| crystal | symmetry | system | method | remark | result |
|---|---|---|---|---|---|
| α-quartz silica | - | (Hᵢ–As_Si) defect complex, total magnetic moment 1 μB for q = -1 and 0 μB for q = -2, metastable configuration at q = -2 | hybrid DFT (HSE06) | it has rearranged away from the named sites; one charge is never the lowest (negative U); the pair isn't bound at some charges; one vibration describes it poorly; such barriers missed their lab check, and real ones can be far lower | classical barrier for electron capture at charge state -1 (configuration-coordinate diagram) 0.29 eV; Marcus-theory energy barrier to electron capture, initial charge -1 0.25 eV |
| monoclinic HfO2 | P21/c | As on O's site, on the O site with 4 Hf neighbours at a mean 2.20 Å, net spin 0 μB at charge +5 and 1 μB at charge +4, in a metastable form at charge +5 | DFT (r2SCAN) | it has rearranged away from the named sites; one charge is never the lowest (negative U); an unsure charge correction; from an extrapolated curve; such barriers missed their lab check, and real ones can be far lower | classical barrier for electron capture at charge state +5 (configuration-coordinate diagram) 0.30 eV |
| beta-silicon nitride | P6₃/m | point defect Tiᵢ, N↑ − N↓ equivalent to 2 μB at q = +2 and 3 μB at q = +1 | DFT (r2SCAN) | such barriers missed their lab check, and real ones can be far lower | classical hole trapping barrier from configuration-coordinate potential energy curves, defect charge +1 before capture 1.18 eV; Marcus hole-capture barrier, q = +1 1.23 eV |
| GaN (gallium nitride) | - | (Vac_Ga–Mn_Ga) defect complex, N↑ − N↓ equivalent to 3 μB at q = -2 and 4 μB at q = -3 | HISS | a lower electronic state was found; from an extrapolated curve; such barriers missed their lab check, and real ones can be far lower | classical hole trapping barrier from configuration-coordinate potential energy curves, defect charge -3 before capture 1.10 eV |
| zircon-type hafnium silicate | - | point defect Vac_Si, total magnetic moment 4 μB for q = +2 and 3 μB for q = +1, metastable configuration at q = +1 | DFT (r2SCAN) | the same atoms are lower as another defect; one vibration describes it poorly; from an extrapolated curve; such barriers missed their lab check, and real ones can be far lower | classical hole trapping barrier from configuration-coordinate potential energy curves, defect charge +1 before capture 0.35 eV; Marcus hole-capture barrier, q = +1 0.20 eV |
| 4H-silicon carbide | - | (Vac_Si–F_C) defect complex, Si at the h site, C at the k site, total moment 2 μB for q = +1 and 1 μB for q = 0, metastable geometry for q = 0 | HISS | from an extrapolated curve; such barriers missed their lab check, and real ones can be far lower | classical barrier for electron capture at charge state +1 (configuration-coordinate diagram) 0.52 eV |
| Si (silicon) | - | point defect Y_Si, N↑ − N↓ equivalent to 0 μB at q = +1 and 1 μB at q = 0 | HISS | one vibration describes it poorly; from an extrapolated curve; such barriers missed their lab check, and real ones can be far lower | classical hole trapping barrier from configuration-coordinate potential energy curves, defect charge 0 before capture 0.01 eV |
| alpha-aluminum oxide | R3̄c | point defect Cr_Al, N↑ − N↓ equivalent to 2 μB at q = +1 and 3 μB at q = 0 | HISS | such barriers missed their lab check, and real ones can be far lower | classical hole trapping barrier from configuration-coordinate potential energy curves, defect charge 0 before capture 0.05 eV; Marcus hole-capture barrier, q = 0 0.04 eV |
| InGaZnO₄ (IGZO) | P2/m | point defect Gaᵢ, cation-ordered cell, M = 0 μB at charge +3, M = 1 μB at charge +2, metastable structure in charge state +3 | DD-r2SCAN | the same atoms are lower as another defect; one charge is never the lowest (negative U); from an extrapolated curve; such barriers missed their lab check, and real ones can be far lower | classical barrier for electron capture at charge state +3 (configuration-coordinate diagram) 0.01 eV; Marcus-theory energy barrier to electron capture, initial charge +3 0.01 eV; Marcus hole-capture barrier, q = +2 1.03 eV |
| m-zirconium dioxide | - | point defect Ru_Zr, N↑ − N↓ equivalent to 3 μB at q = +1 and 2 μB at q = 0 | hybrid DFT (HSE06) | from an extrapolated curve; such barriers missed their lab check, and real ones can be far lower | classical barrier for electron capture at charge state +1 (configuration-coordinate diagram) 2.07 eV |
| monoclinic gallium(III) oxide | - | point defect As_O, oxygen site having 3 gallium neighbours, mean distance 1.87 Å, excess of spin-up over spin-down worth 0 μB at charge +1 and 1 μB at charge 0, charge 0 relaxed to a metastable form | HISS | one charge is never the lowest (negative U); from an extrapolated curve; such barriers missed their lab check, and real ones can be far lower | classical barrier for electron capture at charge state +1 (configuration-coordinate diagram) 0.15 eV; Marcus-theory energy barrier to electron capture, initial charge +1 0.11 eV |
| diamond-cubic Ge | Fd-3m | Sn on Ge's site next to a vacancy of Ge, net spin 1 μB at charge -1 and 0 μB at charge -2 | HISS | it has rearranged away from the named sites; depends on the cell's size; from an extrapolated curve; such barriers missed their lab check, and real ones can be far lower | classical barrier for electron capture at charge state -1 (configuration-coordinate diagram) 1.92 eV |
| c-indium(III) oxide | - | point defect Vac_In, indium site having 6 oxygen neighbours, mean distance 2.19 Å, excess of spin-up over spin-down worth 1 μB at charge 0 and 0 μB at charge -1 | DD-r2SCAN | one charge is never the lowest (negative U); the host also self-traps holes; from an extrapolated curve; such barriers missed their lab check, and real ones can be far lower | classical hole trapping barrier from configuration-coordinate potential energy curves, defect charge -1 before capture 0.25 eV |